Calculated properties

## interstitial-type Si defect near the boundary of a SiO₂ layer on Si₃N₄, d = 2.4 Å from interface 1 (a-Si₃N₄ side), N_2O_1Si_1 neighbour shell at q = +2, N_2Si_1 at q = -2
HSE06 results
remark: one site in one model; a metastable level; includes a wider rearrangement of the stack; the defect moves or rebonds away from this site; its depth differs with its charge; this method missed its lab check; includes rebonding
charge transition level above the a-Si₃N₄ VBM for -1 → 0, at the fixed geometry of the initial charge state: 0.93 eV
E_relax after vertical transition (-1 → 0): 2.39 eV
ΔQ (0/-1): 18.5 amu^½ Å

## a-InZnO (In:Zn = 5:1), O atom (bonded to 4 In at 2.14 to 2.31 Å), quenched sample no. 7, free of defects
HSE06 on r2SCAN geometries results
remark: such values missed their lab check; a learned potential made the glass
nuclear quadrupole coupling constant C_Q of ¹⁷O: 2.00 MHz

## interstitial H in amorphous In-Si-Zn oxide (In:Si:Zn = 3:1:2), 145-atom sample no. 2
DD-PBE0 + transition-state theory with r2SCAN prefactors results
remark: a learned potential made the glass; the activation energy is too high, to judge by measurements on In-Ga-Zn oxides
Ea from an Arrhenius fit of the defect diffusivity over 100–400 °C, charge state +1: 1.32 eV
log10 of the Arrhenius prefactor of the diffusivity in cm²/s for charge +1 between 100 and 400 °C: -1.5

## cubic triniobium aluminide (Nb₃Al) (Pm3̄n, cubic), free-standing (100) nanofilm (thickness 0.98 nm), 7 atomic planes, top and bottom surfaces both Al/Nb-terminated, 300 K, in-plane transport along the more conductive <100> direction
r²SCAN results
remark: not checked against measurements; magnetic here, unlike the bulk, perhaps spuriously; functionals differ widely on its moments
ballistic conductance per unit width: 5.03 G₀/nm
area-normalized ballistic conductance: 0.399 ×10¹⁵ S/m²
ballistic conductance per area normalized to the bulk value: 0.414
fraction of bulk conductivity at the same constant scattering time: 0.283
ratio of majority-spin to total ballistic conductance: 54 %

## hexagonal ruthenium metal (Ru) (P6₃/mmc, hexagonal), Si_Ru-C_i pair, supercell with 96 lattice sites
PBEsol on rescaled r2SCAN geometries results
remark: not checked against measurements; the interaction reaches far, so further shells and periodic images may matter; only an order of magnitude, with no vibrational entropy
log₁₀ Keq for the pairing reaction X + Y ⇌ XY at 100 °C (dilute limit, concentrations normalized per host atom): 2.6
log₁₀ Keq for the pairing reaction X + Y ⇌ XY at 400 °C (dilute limit, concentrations normalized per host atom): 1.9

## cubic Sc-Al compound ScAl (Pm3̄m, cubic), isolated [110] nanowire with a diameter of 1.01 nm, made, 20 atoms per unit cell, composition Al₁₀Sc₁₀
RPBE on rescaled r2SCAN geometries results
remark: this method missed its lab check on elements' work functions
electron work function: 3.42 eV

## θ-aluminium oxide, interstitial Cl atom, at the lowest point of the migration energy curve
HSE06 results
remark: a rival form or path lies close; not checked against measurements
V_rel (q = +1, EF = VBM): 17.1 Å3
ΔV_rel (q = +1, EF = EC): 24.4 Å3

## In₂O₃ (Ia-3) doped with fluorine to 4.8×10²⁰ cm⁻³ (1.04% of the oxygen sites), non-SOC calculation, ordered array of neutral impurities, host at its undoped r2SCAN lattice constants
r²SCAN results
remark: the same calculation in HSE06 missed its lab check
computed ΔEg on doping (host-like band edges): -0.028 eV

## NiAl (Pm-3m), free-standing 0.72 nm thick (100) film, 5 atomic layers, both faces Al-terminated
r²SCAN results
remark: not checked against measurements; magnetic here, unlike the bulk, perhaps spuriously
excess energy with respect to bulk at 0 K with metallic aluminum as the reference for surplus atoms: 0.307 eV atom⁻¹

## Si (Fd-3m), ordered alloy with Se on 1 of 16 Si sites, neutral Si15Se cell of symmetry R3m, in tension along [111], other stresses relaxed
r²SCAN results
remark: the cell distorts with no load, and only one orientation of that was followed; a metastable form, as the cell has a lower one with no load
separation of the neighboring silicon atoms pulled apart most under tensile loading to 12.5% strain: 2.635 Å
separation of the neighboring silicon atoms pulled apart most under tensile loading to 15% strain: 2.724 Å
separation of the neighboring silicon atoms pulled apart most under tensile loading to 16.3% strain: 2.792 Å
separation of the neighboring silicon atoms pulled apart most under tensile loading to 17.5% strain: 2.863 Å
separation of the neighboring silicon atoms pulled apart most under tensile loading to 18.1% strain: 2.914 Å
separation of the neighboring silicon atoms pulled apart most under tensile loading to 18.8% strain: 2.973 Å

## non-crystalline AlN, reaction Al-N + CH3OH → Al-OCH3 + H-N of one molecule with one Al-N bond, at one 1.9 Å bond picked for a low transition state, with the attacked Al bonded to 4 N, and the leaving N to 5 Al at angles of 85°, 96°, 104° and 133° to the bond
PBE0-D3(BJ) on r2SCAN+rVV10 geometries results
remark: a learned potential made the glass; the attacked bond doesn't fully break
computed zone-center band gap of the transition-state supercell: 4.27 eV
computed Γ-point band gap of the product supercell: 4.27 eV

## orthorhombic Hf0.5Zr0.5O2 between TiN(111) electrodes with 5.6 more O per nm², N atom (bonded to 3 Ti at 1.93 to 2.00 Å and 1 Hf at 2.08 Å; 2.3 Å from the defect's centre; 0.7 Å outside the electrode's outer plane that the polarization points towards) at interstitial F (1.6 Å into the electrode from the electrode's outer plane that the polarization points towards) in a stack
PBEsol ΔSCF on r2SCAN geometries results
remark: atoms' shifts narrowly missed their lab check; one small model of the interface; the oxide has a head-to-head domain wall; includes a wider rearrangement of the stack; atoms move off their sites; the defect has rebonded away from its first site
defect-induced shift in the N 1s binding energy of the same atom: -1.57 eV
initial-state contribution to the N 1s core-level shift relative to the same atom without the defect: -1.64 eV
N 1s chemical shift due to final-state effects, relative to the same atom in the defect-free system: 0.07 eV

## COOH(ads) → CO(ads) + OH(ads) on C54-TiSi₂(131), Si/Ti-terminated, Miller indices referred to axes a < b < c
harmonic transition-state theory on optB88-vdW//rev-vdW-DF2 results
remark: the same calculation in rev-vdW-DF2 missed its lab check on barriers
log10(kf/s⁻¹) at 200 °C: 9.5
log10(kf/s⁻¹) at 300 °C: 10.3
log10(kf/s⁻¹) at 400 °C: 10.8
log10 of the reverse rate coefficient in s⁻¹ per surface site at 300 °C, for unit coverages of the reacting species: -3.6

## hydrogen-terminated Si₀.₅Ge₀.₅(100) (2×1 reconstruction, one hydrogen atom at each end of every dimer), band of the umbrella of CH3 bonded to N (3 modes per cell) at the reacting site after the step Si-H* + Hf(NEtMe)4 → Si-Hf(NEtMe)3* + HNEtMe, cell covering 1.2 square nanometres
rev-vdW-DF2 results
remark: one random arrangement of the alloy; the product may have lower forms
ω_harm (intensity-weighted mean): 1398 cm-1

## bulk AlAs (F-43m) in which 1.56% of the aluminum sites are occupied by silicon (impurity density 3.4×10²⁰ cm⁻³), non-SOC calculation, ordered array of neutral impurities, host at its undoped r2SCAN lattice constants
LAK on r2SCAN geometries results
remark: not checked against measurements
EF − E_CBM of the pure host at equal electron concentration with a homogeneous compensating background charge: 0.198 eV

## gaseous CHClI, name: chloroiodomethyl radical
binary-encounter-Bethe (BEB) theory on G0W0 levels//ωB97X-D3(BJ) results
remark: not checked against measurements
electron kinetic energy at the ionisation cross-section peak (E_peak): 62 eV